Simulation summary

Calculations on the gas-phase ion-pair formation e⁻ + YCl3(NMe3) → YCl2(NMe3)⁺ + Cl⁻ + e⁻ with ωB97M-V//ωB97X-D3(BJ) (remark: not checked against measurements) yield a thermochemical threshold Eth(0 K) of 7.53 eV. Calculations on the gas-phase dissociative ionization e⁻ + Fe(CO)4(NMe3) → Fe(CO)4 + NMe3⁺ + 2 e⁻ with r2SCAN-D4//ωB97X-D3(BJ) (remark: not checked against measurements; the double hybrid and the other functionals disagree; a ground state's spin is unsure) yield a thermochemical threshold Eth(0 K) of 8.74 eV. With ωB97M-V//ωB97X-D3(BJ), we obtain for the gas-phase ion-pair formation e⁻ + MnCp(CO)(N2) → MnCp(N2)⁻ (as loosely held pieces) + CO⁺ + e⁻ (remark: not checked against measurements; a ground state's spin is unsure) a thermochemical threshold Eth(0 K) of 14.18 eV. Calculations on the gas-phase dissociative ionization e⁻ + AlCl(NMe2)2 → AlCl(NMe2) + NMe2⁺ (rearranged) + 2 e⁻ with PBE0-D3(BJ)//ωB97X-D3(BJ) (remark: not checked against measurements) yield a thermochemical threshold Eth(0 K) of 9.55 eV. With PBE0-D3(BJ)//ωB97X-D3(BJ), we obtain for the gas-phase dissociative ionization e⁻ + PtCl2(PMe3) → PtCl2⁺ + PMe3 + 2 e⁻ (remark: not checked against measurements) a thermochemical threshold Eth(0 K) of 13.47 eV. With B2GP-PLYP-D3(BJ)//ωB97X-D3(BJ), we obtain for the gas-phase dissociative electron attachment e⁻ + YCp2Br → YCpBr + Cp⁻ (remark: not checked against measurements) a thermochemical threshold Eth(0 K) of 2.85 eV. With ωB97M-V//ωB97X-D3(BJ), we obtain for the gas-phase dissociative ionization e⁻ + GeMe3(NiPr2) → GeMe3⁺ + NiPr2 + 2 e⁻ (remark: not checked against measurements) a thermochemical threshold Eth(0 K) of 9.37 eV. With CCSD(T)//ωB97X-D3(BJ), we obtain for the gas-phase dissociative ionization e⁻ + Mg(OH)(OtBu) → Mg(OH)⁺ + OtBu + 2 e⁻ (remark: not checked against measurements) a thermochemical threshold Eth(0 K) of 11.67 eV.